Computed values

At the DFT-r2SCAN level, ZrCuAgZn [F-43m] (remark: metallic, and in good metals electrons carry most of the heat) shows a B/G of 2.56, a longitudinal sound velocity of 4.76 km/s, a v_t of 2.41 km/s, an average sound velocity of 2.70 km/s, a θ_Debye of 320 K and a κ_L,min of 0.84 W/mK.
According to DFT-r2SCAN, Hf [Fm-3m] has an unscreened intraband plasma energy of 6.08 eV, an energy of the lowest plasmon mode of 8.08 eV, a plasmonic figure of merit −ε′/ε″ at 633 nm of 0.51, a solar absorptivity of the opaque material of 40 %, a T_vis of a 10 nm film of 35 % and a mean imaginary part of the interband dielectric function from 800 to 2500 nm of 23.
At the r2SCAN+U+rVV10 level, FrVCl3 [P63/mmc] shows a volume of 28 Å3/atom.
According to r2SCAN+rVV10, P2Se [Cm] has a B/G of 1.82, a longitudinal sound velocity of 3.38 km/s, a v_t of 1.91 km/s, an average sound velocity of 2.12 km/s, a θ_Debye of 216 K and a κ_L,min of 0.47 W/mK.
At the r2SCAN+rVV10 level, BaMnSbF [P4/nmm] shows a pressure coefficient of the band gap dE_g/dP of -15.3 meV/GPa, a theoretical volume deformation potential of the band gap a_V of 0.73 eV, a theoretical direct band gap deformation potential ∂E_g,dir/∂ln V of 0.80 eV, a normalized volume derivative of the magnetic moment, (V/M)(dM/dV) of 0.21 and a bulk modulus under hydrostatic loading of 47.6 GPa.
At the DFT-r2SCAN level, CoRh2Ir9 [P4/mmm] shows a Fermi-level density of states of 0.95 per eV per atom.
At the DFT-r2SCAN level, Y12Co5Bi [Immm] shows a bismuth 6p occupation number per atom of 3.9 and a centre of gravity of the occupied Bi 6p states with respect to the Fermi energy of -3.00 eV.
At the DFT-r2SCAN level, CuGa(SO4)2 [C2/m] shows a V_zz(Cu) of -7.50 ×10²¹ V/m², an electric field gradient asymmetry η at the copper nucleus of 0.29, an abs(C_Q) for Cu of 39.9 MHz, a frequency of the uppermost Cu NQR line of 20.2 MHz, a V_zz(Ga) of 1.12 ×10²¹ V/m² and an electric field gradient asymmetry η at the gallium nucleus of 0.30.
At the DFT-r2SCAN level, V3Mo3Al2 [R32] shows a site-resolved magnetic moment (V) of 0.35 μ_B and a site-resolved magnetic moment (Mo) of -0.07 μ_B.
According to r2SCAN+rVV10, CoPtSe4 [C2/m] has a second-order elastic constant C46 of -21.1 GPa.
According to r2SCAN+U shifted to the HSE06 gap, Sr3LaCo4O12 [Pm] has a static index of refraction (electronic only) of 2.33, a clamped-ion dielectric permittivity ε(∞) of 5.43, an optical constant n at 589 nm of 2.52, a Δn (long-wavelength limit) of 0.277, a birefringence at 589 nm of 0.343 and an optical absorption edge at 1 μm⁻¹ (direct transitions only) of 2.27 eV.
At the DFT-r2SCAN level, ScMg2 [I4_1/amd] shows a magnetization M of 0.0 μ_B/atom.